Compound & Symmetry & Case & Functional & Remark & Energy relative to the ferromagnetic start [meV per Mn atom] \\
\hline
CdMnSSe & Pmm2, #25 & NM calculation & r2SCAN & doubtful: it includes the strain energy of another functional's geometry & 2353 \\
Ag$_2$AsMn$_2$S$_6$ & C2/m, #12 & NM calculation & LDA & doubtful: it includes the strain energy of another functional's geometry & 100.8 \\
La6Mn2InGaS14 & P3 & spins alternating (0001) planes & LDA & doubtful: it includes the strain energy of another functional's geometry & -150.1 \\
GeMnSe$_4$ & C2/m, #12 & ferromagnetic (110) planes stacked antiferromagnetically & LDA & doubtful: it includes the strain energy of another functional's geometry & 106.2 \\
Al$_6$LaMn & P4/mmm, #123 & ferromagnetic (001) planes stacked antiferromagnetically & MS-B86bl & doubtful: it includes the strain energy of another functional's geometry & 18.74 \\
AlMn$_2$Pd$_3$ & P4mm, #99 & NM calculation & MS-PBEl & doubtful: it includes the strain energy of another functional's geometry & 1436 \\
Cl$_6$Mg$_2$Mn & C2/m, #12 & NM calculation & rMS-RPBEl & doubtful: it includes the strain energy of another functional's geometry & 2691 \\
InMn$_2$Ta & P4/mmm, #123 & NM calculation & LDA & doubtful: it includes the strain energy of another functional's geometry & 61.55 \\
HgMn$_3$Se$_3$Te & P3m1, #156 & NM calculation & r2SCAN & - & 2613 \\
Ag$_4$Au$_2$Mn$_2$Pd$_3$ & C2/m, #12 & NM calculation & LDA & doubtful: it includes the strain energy of another functional's geometry & 1348 \\
Hf$_2$MnPt$_9$ & P4/mmm, #123 & ferromagnetic (110) planes stacked antiferromagnetically & mBEEF & doubtful: it includes the strain energy of another functional's geometry & 52.83 \\
Li2MnZrSe4 & P2/m & no spin & SOGGA & doubtful: it includes the strain energy of another functional's geometry & 983.7 \\
thortveitite-type manganese pyroarsenate & - & NM calculation & r2SCAN & - & 2542 \\
MnO$_6$Y$_2$Zn & C2/m, #12 & NM calculation & optB88-vdW & doubtful: it includes the strain energy of another functional's geometry & 1583 \\
Cd$_3$MnTe$_4$ & R3m, #160 & NM calculation & r2SCAN & - & 3329 \\
Ga$_3$Mn$_2$ & P4/m, #83 & NM calculation & AM05 & doubtful: it includes the strain energy of another functional's geometry & 301.8 \\
Pd8Mn & I4/mmm & spins alternating (110) planes & HSE06 & doubtful: it includes the strain energy of another functional's geometry & 180.0 \\
Ba$_2$MnNbO$_6$ & Fm$\bar{3}$m, #225 & ferromagnetic (111) planes stacked antiferromagnetically & AM05+SOC & doubtful: it includes the strain energy of another functional's geometry & 152.8 \\
Bi$_2$Mn$_6$P & P$\bar{6}$2m, #189 & ferromagnetic (0001) planes stacked antiferromagnetically & optB88-vdW & doubtful: it includes the strain energy of another functional's geometry & 94.22 \\
Sr2MnGe2OS6 & P-421m & no spin & AM05 & doubtful: it includes the strain energy of another functional's geometry & 1725 \\
Mn3Al2B2 & Cmmm & spins alternating (100) planes & LDA & doubtful: it includes the strain energy of another functional's geometry & -0.77 \\
ordered MnPt$_5$As$_{0.5}$P$_{0.5}$ & I4/mmm, #139 & ferromagnetic (101) planes stacked antiferromagnetically & rMS-RPBEl & doubtful: it includes the strain energy of another functional's geometry & 66.56 \\
Mn2Hf2CSi2 & I4/mmm & spins alternating (001) planes & r2SCAN+SOC & doubtful: it includes the strain energy of another functional's geometry & -6.90 \\
BaLa$_2$MnS$_5$ & I4/mcm, #140 & NM calculation & SOGGA & doubtful: it includes the strain energy of another functional's geometry & 1204 \\
BaCF$_2$MnO$_3$ & P6$_3$/m, #176 & ferromagnetic (0001) planes stacked antiferromagnetically & PBE0-1/3 & doubtful: it includes the strain energy of another functional's geometry & 0.02 \\
Cd4MnS4Se & I-4 & no spin & r2SCAN & - & 3409 \\
Cl$_6$HgMnNa$_2$ & R3, #146 & NM calculation & SCAN & doubtful: it includes the strain energy of another functional's geometry & 3145 \\
Mg$_2$MnO$_6$W & P2$_1$/c, #14 & NM calculation & GAM & - & 3477 \\
Al$_3$GeMnSiY$_3$ & P$\bar{6}$, #174 & ferromagnetic (0001) planes stacked antiferromagnetically & r2SCAN & doubtful: it includes the strain energy of another functional's geometry & -197.4 \\
Ge$_4$MnS$_5$ & I4, #79 & ferromagnetic (101) planes stacked antiferromagnetically & r2SCAN & doubtful: it includes the strain energy of another functional's geometry & -11.53 \\
manganese(III) fluoride & Pm$\bar{3}$m, #221 & ferromagnetic (001) planes stacked antiferromagnetically & vdW-DF-cx & doubtful: it includes the strain energy of another functional's geometry & 81.98 \\
MnO$_6$PdPt & P$\bar{3}$1c, #163 & NM calculation & HSE06 & doubtful: it includes the strain energy of another functional's geometry & 3220 \\